{"formula": "Cd3MgSSe3", "sg": "#160", "xc": "RPBE", "calculated direct gap Eg,dir [eV]": 1.277}
{"formula": "KSbO3", "sg": "#148", "xc": "HSE06@PBE", "calculated band-gap energy [eV]": 4.24}